monoclinic AlSiTe₃ [C2/m] by r2SCAN+rVV10 -> shortest distance from Al to its first shell of neighbours 2.830 Å, longest distance from Al to its first shell of neighbours 2.843 Å
monoclinic ScInAl₂N₄ [C2/m] by r²SCAN -> shortest distance from Al to its first shell of neighbours 2.063 Å, longest distance from Al to its first shell of neighbours 2.109 Å
monoclinic Sr₂Au₄ZnAgAl₄ [C2/m] by r²SCAN -> shortest distance from Al to its first shell of neighbours 2.536 Å, longest distance from Al to its first shell of neighbours 2.848 Å
monoclinic Al₄N₃P [Pm] by HSE -> shortest distance from Al to its first shell of neighbours 1.852 Å, longest distance from Al to its first shell of neighbours 2.021 Å
monoclinic Sc₃In₃Al₂N₈ [P2/m] by r²SCAN -> shortest distance from Al to its first shell of neighbours 2.108 Å, longest distance from Al to its first shell of neighbours 2.187 Å